Crystal; Symmetry; Theory; Result
Lu3HfN4; Pm-3m, No. 221; r2SCAN; "D_calc 12.42 g cm⁻³; energy relative to competing phases 26 meV atom⁻¹; cohesive energy 6.85 eV per atom; density of states at the Fermi level 0.12 per eV per atom"
PdPt3In4; R3, No. 146; HSE06, intrinsic part, bands filled at 300 K; "spin Hall conductivity (HSE06) 204 ħ/e S/cm; σSH (HSE06, spin ∥ spin current) 179 ħ/e S/cm"